DFT results

Crystal	Space group	Method	Bulk modulus [GPa]
Ga4Te5Se	P1	PET-OMat-S+D3(BJ) (machine-learned potential)	29
ordered Cd₀.₂Hg₀.₈S₀.₂Se₀.₈	I4̄m2	PET-OMat-S (machine-learned potential)	43